First-principles data

B19 AuTi (space group Pmma), (100) surface plane, 9.2 Å thick film by DFT-HSE06 -> net magnetic moment μ 0.77 μB/atom
Fe2MnPt8 (space group C2/m), (001) surface plane, 11.8 Å thick film by DFT (LDA) -> net magnetic moment μ 1.12 μB/atom
Cu2PrSi2 (space group I4/mmm), (100) surface plane, 4.0 Å thick film by DFT-r2SCAN -> net magnetic moment μ 0.46 μB/atom
FeO4S (space group Pmn2_1) by DFT-r2SCAN (remark: not the ground state) -> net magnetic moment μ 0.67 μB/atom
TiMnAl2 (space group P4/mmm), (110) surface, 3.9 Å film by DFT-r2SCAN -> net magnetic moment μ 1.17 μB/atom
S4V3 (space group C2/m) by PBEsol+SOC -> net magnetic moment μ 0.28 μB/atom
Cl3I3K2Mn (space group Fmm2) by DFT-PBEsol -> net magnetic moment μ 0.34 μB/atom
half-Heusler BiHoPd, (110) surface plane, 4.7 Å thick film by DFT-PBEsol -> net magnetic moment μ 1.24 μB/atom